HSE06 on r²SCAN geometries run on WSe2, primary knock-on tungsten atom, 2H polytype, bonded to 6 Se, 150-atom cell at 0 K, r2SCAN+rVV10 lattice, recoil about 3° off [-1010] and 38° from a bonded neighbour, impact parameter 1.6 Å to the W atom 2.9 Å ahead, single trajectory at 42.8 eV recoil energy (remark: not checked against measurements) finished: trajectory maximum of E_pot − E_pot(perfect crystal) = 32.94 eV
PBEsol run on clean Ru(0001) surface, band of the skeletal bend at N bonded to two C and two Ru (mixed with the skeletal bend at Ru bonded to N and 9 Ru; the 3rd highest in wavenumber of 3 such; one mode per cell) at the reacting site before the step NMe2* → MeN=CH2* + H* (earlier: NMe2 is adsorbed alone), lateral cell size 1.0 nm² (remark: such values missed their lab check in r2SCAN+rVV10) finished: harm. freq. = 302 cm^-1
HSE06 on r²SCAN geometries run on amorphous-phase In2O3, O atom (bonded to 4 In at 2.13 to 2.21 Å), quenched structure 7, no defects (remark: such values missed their lab check; a learned potential made the glass) finished: ¹⁷O QCC (C_Q) = -1.13 MHz
r²SCAN+rVV10 run on β-phase Si3N4 (0001) surface with areal densities of 6.0 OH/nm² and 6.0 NH/nm², gain peak (mostly the antisymmetric deformation of CH3 bonded to N; the highest in wavenumber of 3 such) in the infrared difference spectrum (after less before, reacting groups only, field normal to the surface, 20 cm-1 line width) of the step O-H* + Hf(NMe2)4 → O-Hf(NMe2)3* + HNMe2, lateral cell size 1.5 nm² (remark: such values missed their lab check in r2SCAN+rVV10; the product may have lower forms) finished: harm. freq. = 1511 cm^-1
r²SCAN ΔSCF on HSE06 geometries run on amorphous Al2O3 layer on a bixbyite-structured In2O3(001) substrate, In atom (bonded to 5 O at 2.10 to 2.39 Å; 2.5 Å from the defect's centre; 1.1 Å into the bixbyite In2O3 from the interface) at an O vacancy (charge +2; 0.1 Å into the amorphous Al2O3 from the interface) in a stack (remark: atoms' shifts narrowly missed their lab check; one small model of the interface; includes a wider rearrangement of the stack; a final state kept from drawing electrons into an empty level) finished: core-level In 3d binding-energy shift (relative to the mean line inside the bixbyite In2O3 without the defect) = 1.55 eV
HSE06 run on ZrHfO4 in Pc, complex of a hydrogen interstitial and an oxygen monovacancy, 2Hf+1Zr-coordinated O site (mean 2.11 Å), net spin polarization 1 μB in the +2 charge state and 0 μB in the +1 charge state, +1 state taken in its metastable configuration (remark: one charge is never the lowest (negative U); the pair isn't bound at some charges; such values missed their lab check) finished: luminescence band width at 0 K for capture of an electron by the defect with charge +2 = 0.44 eV
r²SCAN+rVV10 run on Al(111)/Al0.67Sc0.33N(0001)/W(110) capacitor, listed top to bottom, with wurtzite Al0.67Sc0.33N, short-circuited, 8 cation planes thick, ordered alloy with zigzag chains of the rarer cation, bcc W and fcc Al strained to fit the film, abrupt single-domain model, polarized away from the top interface (remark: not checked against measurements; an electrode reconstructed) finished: Pz(film center)/Pz(bulk) = 104 %
transition-state theory on rev-vdW-DF2//r²SCAN+rVV10 run on hydroxylated monoclinic HfO2(-111), with 2.3 terminal OH and 2.3 bridging OH per nm², reaction O-H* + GeCl4 → O-GeCl3* + HCl (first ligand exchange), 1.31 nm² cell (remark: r2SCAN+rVV10 missed its lab check on barriers; other bonds change too; the products lie above the transition state; the saddle may be that of another motion) finished: common logarithm of the barrier-crossing rate constant in s⁻¹, starting from an intermediate, T = 100 °C = 1.3, common logarithm of the barrier-crossing rate constant in s⁻¹, starting from an intermediate, T = 200 °C = 3.9, common logarithm of the barrier-crossing rate constant in s⁻¹, starting from an intermediate, T = 300 °C = 5.6, common logarithm of the barrier-crossing rate constant in s⁻¹, starting from an intermediate, T = 400 °C = 6.8
r²SCAN+rVV10 run on ZnO in the flat-layer P6_3/mmc-type hexagonal structure (planarity imposed), 8.33% of cation sites occupied by Cd, on a wurtzite-phase (0001) template at 0% epitaxial strain, single quasirandom Zn44Cd4O48 supercell (remark: not checked against measurements) finished: unit-cell dimension a = 3.257 Å, unit-cell edge c = 4.809 Å
r²SCAN on HSE06 geometries run on α-quartz SiO2 in P3221, Sn on Si's site next to Sn on Si's site, charge -1, spin 1/2, about C1 symmetry (remark: a lower, rearranged state exists) finished: total net spin on oxygen atoms = 0.61 electrons, total net spin on silicon atoms = 0.01 electrons, total net spin on tin atoms = 0.37 electrons
RPBE on rescaled rev-vdW-DF2 geometries run on outward transport of oxygen atoms at the ZrSi2 (021) facet terminated by silicon, cell axes with c < a < b, O density 1.6 nm⁻², from the best site ≤ 2.58 Å beneath the surface to the best surface site (remark: not checked against measurements; a lower route may have been missed) finished: overall activation barrier Ea (not ZPE-corrected) = 0.88 eV
rev-vdW-DF2 on r²SCAN+rVV10 geometries run on one Zr atom on substrate-free monolayer 1H-MoSe2 with a Mo-centred vacancy complex that includes all six Se neighbours, three from each face (remark: not checked against measurements; the empty opening is metastable; a trap on the path costs more to leave; leaving the opening costs more) finished: Eb for penetration through the sheet, from the landing site = 0.00 eV
RPBE run on Si diffusion along the Σ11 (113)[1-10] symmetric tilt grain boundary in fcc Rh (remark: the same calculation in r2SCAN missed its lab check) finished: Em of the substitutional Si–Rh vacancy pair along [1-10] = 1.11 eV, Em of the substitutional Si–Rh vacancy pair along [33-2] = 1.22 eV, migration activation energy Em of interstitial(cy) Si parallel to [1-10] = 2.25 eV, migration activation energy Em of interstitial(cy) Si parallel to [33-2] = 2.34 eV
HISS + one-dimensional multiphonon theory with HSE06 coupling run on cubic GaP, lithium substituting for gallium, net spin moment: 1 μB for charge -1, 0 μB for charge -2 (remark: from an extrapolated curve; other routes probably dominate; such values missed their lab check badly, and real capture can be far faster) finished: direct multiphonon hole capture cross-section at 300 K, charge state -2 = 3.7e-14 cm²
HSE06 run on zinc blende GaAs, titanium interstitial, charge +2, spin 1, about C3v symmetry, nucleus: Ga with 4 As at 2.36 to 2.53 Å and 1 Ti at 2.71 Å, 2.71 Å from the atom with the most spin (remark: the isotropic part lacks core polarization) finished: ⁶⁹Ga isotropic hyperfine coupling = -11.8 MHz, ⁶⁹Ga anisotropic hyperfine parameter b (A∥ = a + 2b) = 0.19 MHz
PBEsol run on Si(100)-(2×1), with one H on each dimer atom, band of the skeletal bend at Mo bonded to three N and Si (mixed with the skeletal bend at C bonded to three C and N; the higher in wavenumber of 2 such; 2 modes per cell) at the reacting site after the step Si-H* + Mo(NtBu)2(NMe2)2 → Si-Mo(NtBu)2(NMe2)* + HNMe2, 1.2 nm² cell (remark: not checked against measurements; the product may have lower forms) finished: IR band intensity per simulation cell (electric field along the surface normal) = 0.2 km/mol
r²SCAN-D4//ωB97X-D3(BJ) run on the gas-phase dissociative ionization e⁻ + BCl2(hfac) → BCl(hfac) + Cl⁺ + 2 e⁻, hfac: hexafluoroacetylacetonato (remark: not checked against measurements) finished: 0 K thermochemical limit for the reaction = 15.61 eV
ωB97M-V//ωB97X-D3(BJ) run on the gas-phase protolysis PtClI(CO)2 + HI → PtI2(CO)2 + HCl finished: quantum tunnelling correction factor at 100 °C from the Eckart model for the highest transition state = 1.4, quantum tunnelling correction factor at 200 °C from the Eckart model for the highest transition state = 1.2, quantum tunnelling correction factor at 300 °C from the Eckart model for the highest transition state = 1.1, quantum tunnelling correction factor at 400 °C from the Eckart model for the highest transition state = 1.1
LAK on r²SCAN geometries run on a-InGaZnO (In:Ga:Zn = 1:4:1), O atom (bonded to 1 In and 2 Ga; 3.63 Å from the defect) at an O vacancy holding one H (charge -1; as H on metal; the missing O was bonded to 1 In and 3 Ga; nearest metals Ga at 1.8 Å, Ga at 2.0 Å, In at 2.5 Å, Ga at 2.5 Å and Ga at 3.1 Å) (remark: such values missed their lab check; a learned potential made the glass; metals trap two of the electrons, and in HSE06 such forms are almost never as stable as charge +1) finished: ¹⁷O QCC (C_Q) = -5.45 MHz
HSE06 on r²SCAN geometries run on amorphous In-Ga mixed oxide with a molar In-to-Ga ratio of 1:5, Ga atom (bonded to 4 O at 1.82 to 1.94 Å), quenched structure 8, no defects (remark: such values missed their lab check; a learned potential made the glass) finished: nuclear quadrupole coupling constant C_Q of ⁷¹Ga = 15.9 MHz
PBEsol ΔSCF on r²SCAN+rVV10 geometries run on clean Pt(111) surface, N atom (in C6H18HfN3; bonded to 2 C and Hf; one of 2 alike) of the adsorbed product of the step Hf(NMe2)4 → Hf(NMe2)3* + NMe2*, at a coverage of 0.94/nm² (remark: its lab check passed, but had no case like this; the program warned about the relaxation's electronic state; the product may have lower forms) finished: N 1s BE (vs. EF, one-point calibration to experiment) = 397.69 eV
PBEsol run on Al diffusion along the Σ13 (431)[-111] symmetric tilt grain boundary in fcc Cu (remark: the same calculation in r2SCAN missed its lab check) finished: Em of the substitutional Al–Cu vacancy pair along [-111] = 1.35 eV, Em of the substitutional Al–Cu vacancy pair along [2-57] = 1.41 eV
RPBE run on symmetric Σ7 (321)[-111] tilt grain boundary in RuAl (CsCl structure) decorated with Si on Ru sites, solute coverage of 1.0 nm⁻² (remark: not checked against measurements) finished: segregation energy relative to the equivalent site in bulk RuAl (negative if bound), most stable site = -0.98 eV
r²SCAN run on amorphous Ga-Zn mixed oxide with a molar Ga-to-Zn ratio of 1:1, Zn atom (neighbours O at 1.98, 1.98, 2.00, 2.15 and 2.25 Å; nearest metal Zn at 2.77 Å), quenched structure 4, no defects (remark: not checked against measurements; a learned potential made the glass) finished: Zn 1s BE shift (initial state only) vs. mean Zn BE of the defect-free film = -0.22 eV